## HfO₂(1̄11) (monoclinic, clean surface), ordered monolayer of the sulfonic acid C12H26O3S (R-SO3H → RSO3* + H*, R = dodecyl, H* on a surface anion)
BEEF-vdW on rev-vdW-DF2 geometries results
remark: this kind of calculation missed its lab check
grafting density that minimizes the energy per molecule (candidates 2.29 and 4.58): 2.29 molecules/nm²

## bare (111)-oriented copper surface, ordered monolayer of the sulfonic acid C12H26O3S (R-SO3H → RSO3* + ½ H2, R = dodecyl)
optB88-vdW on rev-vdW-DF2 geometries results
remark: this kind of calculation missed its lab check
surface coverage that minimizes the energy per molecule (out of 3.64, 4.55 and 5.21): 4.55 molecules/nm²